Calculated properties

r2SCAN+rVV10 with PBEsol's Born charges and ε∞ predicts that perovskite SrTiO3 with 1 Hf for Ti in 4 formula units ((001) film at -2% biaxial strain, space group P4, pseudocubic axes a ≤ b, single domain at 0 K and fixed strain) (remark: this method missed its lab check; for one orientation of the dopants; the cell is polar, so this may be a frozen ferroelectric's response; r2SCAN+rVV10 missed a lab check of how strain shifts anatase's soft mode; omits the quantum motion that keeps real SrTiO3 non-polar) has an out-of-plane ΔP at 1 MV/cm (softer polarity) of 3.65 μC/cm2 and an electrostatic energy density stored at 1 MV/cm in the dielectrically softer direction along the film normal of 1.88 J/cm³.
r2SCAN+rVV10 with PBEsol's Born charges and ε∞ gives rutile-structured TiO2 with Al-for-Ti and F-for-O substitutions (1 and 1, respectively, per 8-f.u. supercell) (lowest arrangement found, (110) film at -2% biaxial strain, space group Cm, the ideal rutile cell's axes a ≤ b, single domain at 0 K and fixed strain) (remark: this method missed its lab check; the cell is polar, so this may be a frozen ferroelectric's response; r2SCAN+rVV10 missed a lab check of how strain shifts anatase's soft mode; undoped rutile TiO2 comes out much too soft) an out-of-plane ΔP at 1 MV/cm (softer polarity) of 9.10 μC/cm2 and an electrostatic energy density stored at 1 MV/cm in the dielectrically softer direction along the film normal of 4.71 J/cm³.
r2SCAN+rVV10 with PBEsol's Born charges and ε∞ predicts that perovskite BaTiO3 ((111) film at +2% biaxial strain, space group Cm, pseudocubic axes a ≤ b ≤ c, single domain at 0 K and fixed strain) (remark: this method missed its lab check; the cell is polar, so this may be a frozen ferroelectric's response; r2SCAN+rVV10 missed a lab check of how strain shifts anatase's soft mode) has an out-of-plane ΔP at 1 MV/cm (softer polarity) of 2.99 μC/cm2 and an electrostatic energy density stored at 1 MV/cm in the dielectrically softer direction along the film normal of 1.49 J/cm³.
LDA gives TiO2 in the rutile structure with Al on 2 of the Ti sites and 1 O site left vacant in 8 formula units (lowest arrangement found, (110) film strained 50% of the way to the lattice of IrO2, space group Cm, the ideal rutile cell's axes a ≤ b, single domain at 0 K and fixed strain) (remark: the same calculation in r2SCAN+rVV10 missed its lab check; r2SCAN+rVV10 missed a lab check of how strain shifts anatase's soft mode; undoped rutile TiO2 comes out much too soft) an out-of-plane ΔP at 1 MV/cm (softer polarity) of 3.31 μC/cm2 and an electrostatic energy density stored at 1 MV/cm in the dielectrically softer direction along the film normal of 1.71 J/cm³.
PBEsol predicts that TiO2 in the rutile structure with Ga on 2 of the Ti sites and 1 O site left vacant in 8 formula units (lowest arrangement found, (110) film at -2% biaxial strain, space group Cm, the ideal rutile cell's axes a ≤ b, single domain at 0 K and fixed strain) (remark: the same calculation in r2SCAN+rVV10 missed its lab check; for one orientation of the dopants; seems to include a switch that may be irreversible; the cell is polar, so this may be a frozen ferroelectric's response; r2SCAN+rVV10 missed a lab check of how strain shifts anatase's soft mode; undoped rutile TiO2 comes out much too soft) has an out-of-plane ΔP at 1 MV/cm (softer polarity) of 15.14 μC/cm2 and an electrostatic energy density stored at 1 MV/cm in the dielectrically softer direction along the film normal of 6.23 J/cm³.
PBEsol predicts that TiO2 in the rutile structure with Al on 2 of the Ti sites and 1 O site left vacant in 16 formula units (lowest arrangement found, (110) film clamped to the lattice of IrO2, space group Cm, the ideal rutile cell's axes a ≤ b, single domain at 0 K and fixed strain) (remark: the same calculation in r2SCAN+rVV10 missed its lab check; the rutile cell can't hold a distortion that may lower it; for one orientation of the dopants; the cell is polar, so this may be a frozen ferroelectric's response; r2SCAN+rVV10 missed a lab check of how strain shifts anatase's soft mode; undoped rutile TiO2 comes out much too soft) has an out-of-plane ΔP at 1 MV/cm (softer polarity) of 4.27 μC/cm2 and an electrostatic energy density stored at 1 MV/cm in the dielectrically softer direction along the film normal of 2.12 J/cm³.
r2SCAN+rVV10 with PBEsol's Born charges and ε∞ gives TiO2 in the rutile structure with Ga on 2 of the Ti sites and 1 O site left vacant in 8 formula units (lowest arrangement found, (110) film clamped to the lattice of SnO2, space group P1, the ideal rutile cell's axes a ≤ b, single domain at 0 K and fixed strain) (remark: this method missed its lab check; for one orientation of the dopants; the cell is polar, so this may be a frozen ferroelectric's response; r2SCAN+rVV10 missed a lab check of how strain shifts anatase's soft mode; undoped rutile TiO2 comes out much too soft) an out-of-plane ΔP at 1 MV/cm (softer polarity) of 2.88 μC/cm2 and an electrostatic energy density stored at 1 MV/cm in the dielectrically softer direction along the film normal of 1.43 J/cm³.
LDA gives TiO2 in the rutile structure with Al on 2 of the Ti sites and 1 O site left vacant in 16 formula units (lowest arrangement found, (100) film at 0% biaxial strain, space group Fmm2, the ideal rutile cell's axes, single domain at 0 K and fixed strain) (remark: the same calculation in r2SCAN+rVV10 missed its lab check; functionals give different space groups; r2SCAN+rVV10 missed a lab check of how strain shifts anatase's soft mode; undoped rutile TiO2 comes out much too soft) an out-of-plane ΔP at 1 MV/cm (softer polarity) of 6.77 μC/cm2 and an electrostatic energy density stored at 1 MV/cm in the dielectrically softer direction along the film normal of 3.28 J/cm³.
LDA predicts that Zr-doped SrTiO3 perovskite (1 Zr replacing Ti per 4 f.u.) ((001) film at +3% biaxial strain, space group P1, pseudocubic axes a ≤ b, single domain at 0 K and fixed strain) (remark: the same calculation in r2SCAN+rVV10 missed its lab check; for one orientation of the dopants; seems to include a switch that may be irreversible; the cell is polar, so this may be a frozen ferroelectric's response; r2SCAN+rVV10 missed a lab check of how strain shifts anatase's soft mode; omits the quantum motion that keeps real SrTiO3 non-polar) has an out-of-plane ΔP at 1 MV/cm (softer polarity) of 12.96 μC/cm2 and an electrostatic energy density stored at 1 MV/cm in the dielectrically softer direction along the film normal of 3.14 J/cm³.
LDA gives perovskite SrTiO3 with 3 Ba for Sr in 4 formula units (lowest arrangement found, (111) film at 0% biaxial strain, space group Pm, pseudocubic axes a ≤ b ≤ c, single domain at 0 K and fixed strain) (remark: the same calculation in r2SCAN+rVV10 missed its lab check; for one orientation of the dopants; seems to include a switch that may be irreversible; the cell is polar, so this may be a frozen ferroelectric's response; r2SCAN+rVV10 missed a lab check of how strain shifts anatase's soft mode; omits the quantum motion that keeps real SrTiO3 non-polar) an out-of-plane ΔP at 1 MV/cm (softer polarity) of 42.42 μC/cm2 and an electrostatic energy density stored at 1 MV/cm in the dielectrically softer direction along the film normal of 4.36 J/cm³.
LDA predicts that TiO2 in the rutile structure with Mg on 1 of the Ti sites and 1 O site left vacant in 8 formula units (lowest arrangement found, (001) film at -2% biaxial strain, space group Cm, the ideal rutile cell's axes a ≤ b, single domain at 0 K and fixed strain) (remark: the same calculation in r2SCAN+rVV10 missed its lab check; the cell is polar, so this may be a frozen ferroelectric's response; r2SCAN+rVV10 missed a lab check of how strain shifts anatase's soft mode; undoped rutile TiO2 comes out much too soft) has an out-of-plane ΔP at 1 MV/cm (softer polarity) of 6.51 μC/cm2 and an electrostatic energy density stored at 1 MV/cm in the dielectrically softer direction along the film normal of 3.21 J/cm³.
r2SCAN+rVV10 with PBEsol's Born charges and ε∞ gives TiO2 with a rutile-type crystal structure ((111) film at +3% biaxial strain, space group Cc, the ideal rutile cell's axes a ≤ b, single domain at 0 K and fixed strain) (remark: this method missed its lab check; functionals disagree on how polar it is; the cell is polar, so this may be a frozen ferroelectric's response; r2SCAN+rVV10 missed a lab check of how strain shifts anatase's soft mode; undoped rutile TiO2 comes out much too soft) an out-of-plane ΔP at 1 MV/cm (softer polarity) of 18.11 μC/cm2 and an electrostatic energy density stored at 1 MV/cm in the dielectrically softer direction along the film normal of 8.96 J/cm³.
PBEsol gives TiO2:Al,Ta (rutile, 1 Al_Ti + 1 Ta_Ti in 8 f.u.) (lowest arrangement found, (101) film clamped to the lattice of RuO2, space group P1, the ideal rutile cell's axes, single domain at 0 K and fixed strain) (remark: the same calculation in r2SCAN+rVV10 missed its lab check; for one orientation of the dopants; r2SCAN+rVV10 missed a lab check of how strain shifts anatase's soft mode; undoped rutile TiO2 comes out much too soft) an out-of-plane ΔP at 1 MV/cm (softer polarity) of 11.85 μC/cm2 and an electrostatic energy density stored at 1 MV/cm in the dielectrically softer direction along the film normal of 5.91 J/cm³.
PBEsol gives TiO2 in the rutile structure with Al on 2 of the Ti sites and 1 O site left vacant in 16 formula units (lowest arrangement found, (101) film clamped to the lattice of RuO2, space group P1, the ideal rutile cell's axes, single domain at 0 K and fixed strain) (remark: the same calculation in r2SCAN+rVV10 missed its lab check; the rutile cell can't hold a distortion that may lower it; for one orientation of the dopants; seems to include a switch that may be irreversible; the cell is polar, so this may be a frozen ferroelectric's response; r2SCAN+rVV10 missed a lab check of how strain shifts anatase's soft mode; undoped rutile TiO2 comes out much too soft) an out-of-plane ΔP at 1 MV/cm (softer polarity) of 24.70 μC/cm2 and an electrostatic energy density stored at 1 MV/cm in the dielectrically softer direction along the film normal of 5.78 J/cm³.
LDA gives TiO2 in the rutile structure with Y on 2 of the Ti sites and 1 O site left vacant in 8 formula units (lowest arrangement found, (101) film clamped to the lattice of MoO2, space group P1, the ideal rutile cell's axes, single domain at 0 K and fixed strain) (remark: the same calculation in r2SCAN+rVV10 missed its lab check; r2SCAN+rVV10 missed a lab check of how strain shifts anatase's soft mode; undoped rutile TiO2 comes out much too soft) an out-of-plane ΔP at 1 MV/cm (softer polarity) of 3.10 μC/cm2 and an electrostatic energy density stored at 1 MV/cm in the dielectrically softer direction along the film normal of 1.55 J/cm³.
LDA predicts that TiO2:Al,Ta (rutile, 1 Al_Ti + 1 Ta_Ti in 8 f.u.) (lowest arrangement found, (101) film clamped to the lattice of IrO2, space group P1, the ideal rutile cell's axes, single domain at 0 K and fixed strain) (remark: the same calculation in r2SCAN+rVV10 missed its lab check; for one orientation of the dopants; r2SCAN+rVV10 missed a lab check of how strain shifts anatase's soft mode; undoped rutile TiO2 comes out much too soft) has an out-of-plane ΔP at 1 MV/cm (softer polarity) of 9.50 μC/cm2 and an electrostatic energy density stored at 1 MV/cm in the dielectrically softer direction along the film normal of 4.82 J/cm³.
PBEsol predicts that SrTiO3 (perovskite) ((111) film at -0.5% biaxial strain, space group P1, pseudocubic axes a ≤ b ≤ c, single domain at 0 K and fixed strain) (remark: the same calculation in r2SCAN+rVV10 missed its lab check; functionals disagree on whether it's polar; seems to include a switch that may be irreversible; the cell is polar, so this may be a frozen ferroelectric's response; its symmetry isn't settled; r2SCAN+rVV10 missed a lab check of how strain shifts anatase's soft mode; omits the quantum motion that keeps real SrTiO3 non-polar) has an out-of-plane ΔP at 1 MV/cm (softer polarity) of 35.40 μC/cm2 and an electrostatic energy density stored at 1 MV/cm in the dielectrically softer direction along the film normal of 5.73 J/cm³.
r2SCAN+rVV10 with PBEsol's Born charges and ε∞ gives SrTiO3 (perovskite) ((111) film clamped to the lattice of SrMoO3, space group Cc, pseudocubic axes a ≤ b ≤ c, single domain at 0 K and fixed strain) (remark: this method missed its lab check; functionals give different space groups; seems to include a switch that may be irreversible; the cell is polar, so this may be a frozen ferroelectric's response; r2SCAN+rVV10 missed a lab check of how strain shifts anatase's soft mode; omits the quantum motion that keeps real SrTiO3 non-polar) an out-of-plane ΔP at 1 MV/cm (softer polarity) of 38.18 μC/cm2 and an electrostatic energy density stored at 1 MV/cm in the dielectrically softer direction along the film normal of 11.51 J/cm³.
LDA gives rutile-structured TiO2 with Al-for-Ti and F-for-O substitutions (1 and 1, respectively, per 8-f.u. supercell) (lowest arrangement found, (101) film clamped to the lattice of SnO2, space group P1, the ideal rutile cell's axes, single domain at 0 K and fixed strain) (remark: the same calculation in r2SCAN+rVV10 missed its lab check; for one orientation of the dopants; the cell is polar, so this may be a frozen ferroelectric's response; r2SCAN+rVV10 missed a lab check of how strain shifts anatase's soft mode; undoped rutile TiO2 comes out much too soft) an out-of-plane ΔP at 1 MV/cm (softer polarity) of 8.23 μC/cm2 and an electrostatic energy density stored at 1 MV/cm in the dielectrically softer direction along the film normal of 4.19 J/cm³.
LDA predicts that perovskite KNbO3 ((001) film at -2% biaxial strain, space group P4mm, pseudocubic axes a ≤ b, single domain at 0 K and fixed strain) (remark: the same calculation in r2SCAN+rVV10 missed its lab check; the cell is polar, so this may be a frozen ferroelectric's response; r2SCAN+rVV10 missed a lab check of how strain shifts anatase's soft mode) has an out-of-plane ΔP at 1 MV/cm (softer polarity) of 1.60 μC/cm2 and an electrostatic energy density stored at 1 MV/cm in the dielectrically softer direction along the film normal of 0.81 J/cm³.
PBEsol predicts that Zr-doped SrTiO3 perovskite (1 Zr replacing Ti per 4 f.u.) ((110) film clamped to the lattice of SrRuO3, space group P1, pseudocubic axes a ≤ b, single domain at 0 K and fixed strain) (remark: the same calculation in r2SCAN+rVV10 missed its lab check; for one orientation of the dopants; seems to include a switch that may be irreversible; the cell is polar, so this may be a frozen ferroelectric's response; r2SCAN+rVV10 missed a lab check of how strain shifts anatase's soft mode; omits the quantum motion that keeps real SrTiO3 non-polar) has an out-of-plane ΔP at 1 MV/cm (softer polarity) of 23.36 μC/cm2 and an electrostatic energy density stored at 1 MV/cm in the dielectrically softer direction along the film normal of 5.23 J/cm³.
PBEsol gives Be-substituted rocksalt MgO (2 Be_Mg per 16-f.u. cell) (one quasi-random cell, (001) film at -2% biaxial strain, space group P1, pseudocubic axes a ≤ b, single domain at 0 K and fixed strain) (remark: not checked against measurements; r2SCAN+rVV10 missed a lab check of how strain shifts anatase's soft mode; r2SCAN+rVV10 misses the rise in permittivity seen in real (Be,Mg)O films) an out-of-plane ΔP at 1 MV/cm (softer polarity) of 0.99 μC/cm2 and an electrostatic energy density stored at 1 MV/cm in the dielectrically softer direction along the film normal of 0.50 J/cm³.
PBEsol gives Ca-doped SrTiO3 perovskite (4 Ca replacing Sr per 8 f.u.) (one quasi-random cell, (110) film clamped to the lattice of SrRuO3, space group P1, pseudocubic axes a ≤ b, single domain at 0 K and fixed strain) (remark: the same calculation in r2SCAN+rVV10 missed its lab check; the perovskite cell's tilts and polarity may come from its cation order; functionals give different space groups; for one orientation of the dopants; the cell is polar, so this may be a frozen ferroelectric's response; r2SCAN+rVV10 missed a lab check of how strain shifts anatase's soft mode; omits the quantum motion that keeps real SrTiO3 non-polar) an out-of-plane ΔP at 1 MV/cm (softer polarity) of 14.51 μC/cm2 and an electrostatic energy density stored at 1 MV/cm in the dielectrically softer direction along the film normal of 6.57 J/cm³.
r2SCAN+rVV10 with PBEsol's Born charges and ε∞ gives TiO2:Si (rutile, 1 Si_Ti in 8 f.u.) ((110) film clamped to the lattice of SnO2, space group P1, the ideal rutile cell's axes a ≤ b, single domain at 0 K and fixed strain) (remark: this method missed its lab check; for one orientation of the dopants; the cell is polar, so this may be a frozen ferroelectric's response; r2SCAN+rVV10 missed a lab check of how strain shifts anatase's soft mode; undoped rutile TiO2 comes out much too soft) an out-of-plane ΔP at 1 MV/cm (softer polarity) of 3.26 μC/cm2 and an electrostatic energy density stored at 1 MV/cm in the dielectrically softer direction along the film normal of 1.64 J/cm³.
r2SCAN+rVV10 with PBEsol's Born charges and ε∞ gives perovskite SrTiO3 with 1 La for Sr and 1 Al for Ti in 4 formula units (lowest arrangement found, (001) film at -1% biaxial strain, space group P2, pseudocubic axes a ≤ b, single domain at 0 K and fixed strain) (remark: this method missed its lab check; for one orientation of the dopants; r2SCAN+rVV10 missed a lab check of how strain shifts anatase's soft mode; omits the quantum motion that keeps real SrTiO3 non-polar) an out-of-plane ΔP at 1 MV/cm (softer polarity) of 5.79 μC/cm2 and an electrostatic energy density stored at 1 MV/cm in the dielectrically softer direction along the film normal of 2.84 J/cm³.
PBEsol predicts that the 8-formula-unit anatase TiO2 supercell with 1 Si substituted for Ti ((101) film at +2% biaxial strain, space group Cm, the ideal anatase cell's axes, single domain at 0 K and fixed strain) (remark: the same calculation in r2SCAN+rVV10 missed its lab check; r2SCAN+rVV10 missed a lab check of how strain shifts anatase's soft mode) has an out-of-plane ΔP at 1 MV/cm (softer polarity) of 3.20 μC/cm2 and an electrostatic energy density stored at 1 MV/cm in the dielectrically softer direction along the film normal of 1.59 J/cm³.
r2SCAN+rVV10 with PBEsol's Born charges and ε∞ predicts that Zr-doped SrTiO3 perovskite (1 Zr replacing Ti per 4 f.u.) ((001) film clamped to the lattice of SrMoO3, space group P1, pseudocubic axes a ≤ b, single domain at 0 K and fixed strain) (remark: this method missed its lab check; for one orientation of the dopants; the cell is polar, so this may be a frozen ferroelectric's response; r2SCAN+rVV10 missed a lab check of how strain shifts anatase's soft mode; omits the quantum motion that keeps real SrTiO3 non-polar) has an out-of-plane ΔP at 1 MV/cm (softer polarity) of 5.06 μC/cm2 and an electrostatic energy density stored at 1 MV/cm in the dielectrically softer direction along the film normal of 2.72 J/cm³.
PBEsol gives Hf-doped SrTiO3 perovskite (1 Hf replacing Ti per 4 f.u.) ((001) film clamped to the lattice of SrRuO3, space group P1, pseudocubic axes a ≤ b, single domain at 0 K and fixed strain) (remark: the same calculation in r2SCAN+rVV10 missed its lab check; functionals give different space groups; for one orientation of the dopants; the cell is polar, so this may be a frozen ferroelectric's response; r2SCAN+rVV10 missed a lab check of how strain shifts anatase's soft mode; omits the quantum motion that keeps real SrTiO3 non-polar) an out-of-plane ΔP at 1 MV/cm (softer polarity) of 4.08 μC/cm2 and an electrostatic energy density stored at 1 MV/cm in the dielectrically softer direction along the film normal of 2.10 J/cm³.
r2SCAN+rVV10 with PBEsol's Born charges and ε∞ gives SrTiO3 (perovskite) ((111) film clamped to the lattice of SrRuO3, space group Cc, pseudocubic axes a ≤ b ≤ c, single domain at 0 K and fixed strain) (remark: this method missed its lab check; functionals disagree on whether it's polar; seems to include a switch that may be irreversible; the cell is polar, so this may be a frozen ferroelectric's response; r2SCAN+rVV10 missed a lab check of how strain shifts anatase's soft mode; omits the quantum motion that keeps real SrTiO3 non-polar) an out-of-plane ΔP at 1 MV/cm (softer polarity) of 43.85 μC/cm2 and an electrostatic energy density stored at 1 MV/cm in the dielectrically softer direction along the film normal of 4.73 J/cm³.
LDA gives Ba-doped SrTiO3 perovskite (4 Ba replacing Sr per 8 f.u.) (one quasi-random cell, (001) film at 0% biaxial strain, space group Cc, pseudocubic axes a ≤ b, single domain at 0 K and fixed strain) (remark: the same calculation in r2SCAN+rVV10 missed its lab check; for one orientation of the dopants; seems to include a switch that may be irreversible; the cell is polar, so this may be a frozen ferroelectric's response; r2SCAN+rVV10 missed a lab check of how strain shifts anatase's soft mode; omits the quantum motion that keeps real SrTiO3 non-polar) an out-of-plane ΔP at 1 MV/cm (softer polarity) of 35.11 μC/cm2 and an electrostatic energy density stored at 1 MV/cm in the dielectrically softer direction along the film normal of 3.49 J/cm³.
r2SCAN+rVV10 with PBEsol's Born charges and ε∞ gives rutile-structured TiO2 with Al-for-Ti and F-for-O substitutions (1 and 1, respectively, per 8-f.u. supercell) (lowest arrangement found, (101) film clamped to the lattice of MoO2, space group P1, the ideal rutile cell's axes, single domain at 0 K and fixed strain) (remark: this method missed its lab check; functionals disagree on how polar it is; for one orientation of the dopants; the cell is polar, so this may be a frozen ferroelectric's response; r2SCAN+rVV10 missed a lab check of how strain shifts anatase's soft mode; undoped rutile TiO2 comes out much too soft) an out-of-plane ΔP at 1 MV/cm (softer polarity) of 10.88 μC/cm2 and an electrostatic energy density stored at 1 MV/cm in the dielectrically softer direction along the film normal of 5.44 J/cm³.
r2SCAN+rVV10 with PBEsol's Born charges and ε∞ predicts that TiO2 in the rutile structure with Mg on 1 of the Ti sites and 1 O site left vacant in 8 formula units (lowest arrangement found, (110) film clamped to the lattice of RuO2, space group P1, the ideal rutile cell's axes a ≤ b, single domain at 0 K and fixed strain) (remark: this method missed its lab check; for one orientation of the dopants; the cell is polar, so this may be a frozen ferroelectric's response; r2SCAN+rVV10 missed a lab check of how strain shifts anatase's soft mode; undoped rutile TiO2 comes out much too soft) has an out-of-plane ΔP at 1 MV/cm (softer polarity) of 10.59 μC/cm2 and an electrostatic energy density stored at 1 MV/cm in the dielectrically softer direction along the film normal of 5.60 J/cm³.